First-principles data

DFT (PBEsol) run on Al2Mg3O6 (space group No. 160) finished: Debye characteristic temperature from elastic data = 629.0 K
HSE06 hybrid DFT run on SnAlO3 (space group No. 162) finished: calculated band gap = 3.5 eV